Computed values

orthorhombic GaBNSb (space group Cmm2, no. 35) was studied in r2SCAN+D3(BJ), where its volume equals 17.9 Å³ per atom.
Within HSE06, monoclinic KCN$_5$O$_2$ (space group Cc, no. 9) (remark: doubtful) is found to have a mean electron mass of 5.77 electron masses.
Within PET-MAD-S 1.6 (machine-learned potential), Cd2Pd6B (space group Fm-3m) is found to have a longitudinal speed of sound in a polycrystal of 4.473 km/s, a transverse speed of sound in a polycrystal of 2.205 km/s and an elastic Debye temperature of 298.8 K.
Within HSE06, orthorhombic intermetallic ScZr$_2$Au$_3$Al$_3$ (space group Amm2, no. 38) (-1% biaxial strain in the (001) plane) is found to have a calculated band gap of 0.00 eV.